hydroxylated α-Al₂O₃(0001), with 15.3 bridging OH per nm², reaction O-H* + GeF4 → O-GeF3* + HF (first ligand exchange), 1.37 nm² supercell by r2SCAN+rVV10 (remark: this method missed its lab check on barriers; the path ends above the lowest product, and the step's own rise may be far lower) → largest energy rise from any state to any later state along the reaction coordinate, including product desorption 1.21 eV